DFT results

Crystal  Case  Method  Remark  Isotropic HFCC (69Ga) of the atom with the largest spin population, charge state +1 [MHz]
an O vacancy near the interface of amorphous Al2O3 on β-Ga2O3(-201)  6.0 Å into the β-Ga2O3 from interface 1, at a site bonded to 4 Ga  HSE06 hybrid DFT  one site in one model; this method missed its lab check  1728.4